Simulation summary

Q: What does RPBE//rev-vdW-DF2 give for c-[C(C(CH)(CH₃))CHCHC(CH₃)CHCH]* → c-[C(C(C)(CH₃))CHCHC(CH₃)CHCH]* + H* on Ru(0001)?
A: The activation barrier from the adsorbed reactant is 0.37 eV.

Q: What does optB88-vdW//rev-vdW-DF2 give for the reaction Mo(PhEt)2* → Mo(PhEt)* + PhEt* on Mo(110) (PhEt: ethylbenzene) (remark: the same calculation in rev-vdW-DF2 missed its lab check; the path may rise further; only an estimate, as no saddle converged)?
A: The activation barrier from the adsorbed reactant is 1.09 eV and the energy of the transition state relative to the gas-phase reactant is -1.01 eV.